Calculated properties

crystal	symmetry	method	remark	heat of formation [eV per atom]
BeCu2Br4	No. 121	r²SCAN+D4	doubtful: it includes the strain energy of another functional's geometry	-0.8